Calculated properties

ωB97M-V//ωB97X-D3(BJ) run on gaseous SnOI⁻, anion of: iodooxotin finished: spin multiplicity of the ground state = 1
ωB97M-V//PBE0-D3(BJ) run on gaseous CuH finished: ground-state spin multiplicity = 1
ωB97M-V//ωB97X-D3(BJ) run on gaseous Ru(CO)(PF3)⁻, anion of: carbonyl(trifluorophosphine)ruthenium finished: spin multiplicity of the ground state = 2
ωB97M-V//PBE0-D3(BJ) run on gaseous SiBr finished: ground-state spin multiplicity = 2
ωB97M-V//ωB97X-D3(BJ) run on gaseous SiF(NCO), name: fluoro(isocyanato)silicon finished: spin multiplicity of the ground state = 1
ωB97M-V//ωB97X-D3(BJ) run on gaseous Ni(CH3O)Cl finished: ground-state spin multiplicity = 3
ωB97M-V//ωB97X-D3(BJ) run on gaseous TiFCl⁻, anion of: chlorofluorotitanium (remark: a ground state's spin is unsure) finished: spin multiplicity of the ground state = 2
ωB97M-V//ωB97X-D3(BJ) run on gaseous YBr⁻, anion of: yttrium monobromide finished: spin multiplicity of the ground state = 2
ωB97M-V//ωB97X-D3(BJ) run on gaseous W(C2H4)(CO)4⁺, cation of: tetracarbonyl(ethylene)tungsten finished: spin multiplicity of the ground state = 2
ωB97M-V//ωB97X-D3(BJ) run on gaseous Ir(CO)3⁻, anion of: tricarbonyliridium finished: spin multiplicity of the ground state = 1
ωB97M-V//ωB97X-D3(BJ) run on gaseous BCl2(OH2)⁻, in loosely held pieces, anion of: aquadichloroboron finished: spin multiplicity of the ground state = 1
ωB97M-V//ωB97X-D3(BJ) run on gaseous WF4(NH2)⁻, anion of: amidotetrafluorotungsten finished: spin multiplicity of the ground state = 3
ωB97M-V//ωB97X-D3(BJ) run on gaseous TaF2(OH), name: difluoro(hydroxo)tantalum finished: spin multiplicity of the ground state = 1
ωB97M-V//ωB97X-D3(BJ) run on gaseous CH2C≡CH⁺, cation of: propargyl radical finished: spin multiplicity of the ground state = 1
ωB97M-V//PBE0-D3(BJ) run on gaseous Mn(acac)2, acac: acetylacetonato finished: ground-state spin multiplicity = 6
ωB97M-V//ωB97X-D3(BJ) run on gaseous MoCp(CO)2, name: dicarbonyl(cyclopentadienyl)molybdenum finished: spin multiplicity of the ground state = 2
ωB97M-V//ωB97X-D3(BJ) run on gaseous ZrH2Cl⁻, anion of: chlorodihydridozirconium (remark: a ground state's spin is unsure) finished: spin multiplicity of the ground state = 3
ωB97M-V//ωB97X-D3(BJ) run on gaseous MoCp(allyl)⁺, cation of: (allyl)(cyclopentadienyl)molybdenum (remark: a ground state's spin is unsure) finished: spin multiplicity of the ground state = 4
ωB97M-V//ωB97X-D3(BJ) run on gaseous NiBr2, name: nickel dibromide finished: spin multiplicity of the ground state = 3
ωB97M-V//ωB97X-D3(BJ) run on gaseous Ru(C4H6)(CO)2⁺, cation of: (butadiene)dicarbonylruthenium finished: spin multiplicity of the ground state = 2
ωB97M-V//ωB97X-D3(BJ) run on gaseous PtBr2(CO)2⁺, cation of: dibromodicarbonylplatinum finished: spin multiplicity of the ground state = 2
ωB97M-V//ωB97X-D3(BJ) run on gaseous AsI⁻, anion of: arsenic monoiodide finished: spin multiplicity of the ground state = 2
ωB97M-V//ωB97X-D3(BJ) run on gaseous CoCl2(PMe3)⁻, anion of: dichloro(trimethylphosphine)cobalt finished: spin multiplicity of the ground state = 3
ωB97M-V//ωB97X-D3(BJ) run on gaseous Ti(OEt)3⁺, cation of: triethoxotitanium finished: spin multiplicity of the ground state = 1